Simulation summary

## a-SiO<sub>2</sub> with an OH site density of 4.1 sites/nm², reaction O-[C5H13O2Si]* + RuCp2 → O-Ru(C5H5)* + [C5H13O2Si]C5H5 (RuCp2 = bis(cyclopentadienyl)ruthenium) at a full inhibitor layer of trimethoxy(propyl)silane (bound by Si(nPr)(OMe)3 + H* → SiC5H13O2* + CH4O; 2.8 per nm²), supercell area of 1.45 nm²
r²SCAN+rVV10 results
remark: not checked against measurements; from a constrained structure, not a true saddle; one patch of a glass that a learned potential made; the slab has a lower form
transition-state energy (relative to the separated reactants): 4.79 eV
activation barrier (from the adsorbed state): 5.30 eV

## clean ruthenium (0001) surface, reaction [C6H17N2Si]* + HfCpCl3 → Cl* + [C6H17N2Si]Hf(C5H5)Cl2* (HfCpCl3 = trichloro(cyclopentadienyl)hafnium) at a full inhibitor layer of bis(dimethylamino)dimethylsilane (bound by SiMe2(NMe2)2 → SiC6H17N2* + ½ H2; 1.9 per nm²), supercell area of 1.57 nm²
r²SCAN+rVV10 results
remark: not checked against measurements; from a constrained structure, not a true saddle
transition-state energy (relative to the separated reactants): 0.60 eV
activation barrier (from the adsorbed state): 1.20 eV

## amorphous Si3N4 with 4.3 NH2 and 4.3 NH per nm², reaction N-H* + MoCl5 → N-MoCl4* + HCl at a full inhibitor layer of pivalic acid (bound by tBuCOOH + NH2* → C5H9O2* + NH3; 3.4 per nm²), less one molecule per cell,, 1.16 nm² cell
optB88-vdW//r²SCAN+rVV10 results
remark: not checked against measurements; from a constrained structure, not a true saddle; its edge-sharing tetrahedra may be unusually reactive; one patch of a glass that a learned potential made; the slab has a lower form; the true top may be higher
transition-state energy (relative to the separated reactants): -0.91 eV
activation barrier (from the adsorbed state): 0.39 eV
shift of the transition-state energy by the inhibitor (inhibited less uninhibited surface, each at its best site): 0.11 eV

## pristine amorphous Al<sub>2</sub>O<sub>3</sub>, reaction Hf(NEtMe)4 → Hf(NEtMe)3* + NEtMe* (Hf(NEtMe)4 = tetrakis(ethylmethylamido)hafnium), supercell area of 1.11 nm²
rev-vdW-DF2//r²SCAN+rVV10 results
remark: r2SCAN+rVV10 missed its lab check on barriers; an unconfirmed saddle; crowded by its periodic images; one patch of a glass that a learned potential made
transition-state energy (relative to the separated reactants): -3.00 eV

## clean tungsten (110) surface, reaction MoCl5 → MoCl4* + Cl* at a full inhibitor layer of 1,3-diisopropylimidazol-2-ylidene (bound by IiPr → C9H15N2* + ½ H2; 1.3 per nm²), less one molecule per cell,, supercell area of 1.48 nm²
optB88-vdW//r²SCAN+rVV10 results
remark: not checked against measurements; from a constrained structure, not a true saddle
transition-state energy (relative to the separated reactants): -6.18 eV
shift of the transition-state energy by the inhibitor (inhibited less uninhibited surface, each at its best site): -0.19 eV